hybrid DFT (HSE06) predicts that rubidium sodium zinc phosphide (Rb$_2$NaZn$_3$P$_3$) [P$\bar{6}$2m, No. 189] has a calculated min. direct gap of 1.47 eV. DFT (r2SCAN) gives PrIr2Si2 [P4/nmm] (remark: 4f levels left out) a calculated E$_g$ of 0.00 eV.